DFT results

We ran r2SCAN on r2SCAN+rVV10 geometries on an O atom (bonded to O, and to Hf of the surface; accepting an H bond from N) of intact adsorbed O3 on aminated monoclinic HfO₂(001) (bridging NH₂: 3.8 nm⁻², bridging OH: 3.8 nm⁻²) (coverage 0.95 per nm²) (remark: the surface is metastable, as it has a lower form; at best metastable, as a reacted form is lower; a bond of the surface opens) and found that its O Bader charge (ground state) is -0.60 e, its q_Bader(O) with the core hole (hole charge included) is -0.32 e and its number of electrons gained by the adsorbate on core-hole formation from Bader analysis, which overestimates the charge transfer is 0.35.